First-principles data

We ran WC on a (110)-oriented HfZrO4 surface (space group No. 88) (5.4 Å thick film) and found that its calculated direct gap E_g,dir is 2.851 eV.
We ran hybrid DFT (HSE06) on a (010)-oriented Mg5ZnO6 surface (space group No. 65) (19.0 Å thick film) and found that its calculated direct gap E_g,dir is 4.950 eV.
When InGaS2 (space group No. 31) is calculated with HSE06@PBE, the calculated direct gap E_g,dir is 2.595 eV.
We ran DFT-PBE on the (11-20) surface of SnCdSeTe (space group R3m) (4.3 Å film) and found that its calculated direct gap E_g,dir is 1.937 eV.